Computed values

Cu2O(100) (native Cu oxide model, 5.6 bridging OH/nm²) vs. methylated a-SiO2 (SiOCH model, 2.8 Si-CH3/nm² and 1.4 OH/nm²), initial uptake of bis(ethylcyclopentadienyl)ruthenium after the inhibitor butylphosphonic acid (100 Pa; a layer with a one-molecule gap in each cell wherever it stays, which leaves SiOCH with none), precursor at 10 Pa
functional: transition-state theory on rev-vdW-DF2//r2SCAN+rVV10 (no better than guessing on published processes)
remark: this method missed its lab check on sticking probabilities; first steps on ideal surfaces, not a film's selectivity; one patch of a glass that a learned potential made; the limits are for a further step that takes 1 s or no time; the slab may have a lower form; this approach missed its lab check on selectivity; uptake on SiOCH may be too high; uptake on oxidised Cu is rough
lower limit of log10 of the uptake rate on oxidized Cu over that on SiOCH at 150 °C: -19.5
upper limit of the base-10 logarithm of the uptake rate on oxidised copper relative to SiOCH at 150 °C: -16.6